DFT results

Within PBEsol ΔSCF on r²SCAN+rVV10 geometries, an F atom (bonded to Si of the surface; one of 2 alike) of reacted ClF3 (split into ClFO (with O from the slab, with no bond to the surface) and 2 × F (on Si)) on dehydrated a-SiO2 (strained, exposed Si sites, 1.4 free OH nm⁻²) (at a coverage of 0.69/nm²) (remark: not checked against measurements; one small patch, and a learned potential made the glass; the surface is metastable, as it has a lower form; other products may be lower) is found to have a chemical shift ΔE_b of the F 1s photoelectron line against its mean position for the different Cl-bonded F atoms in ClF3 vapour of -0.74 eV.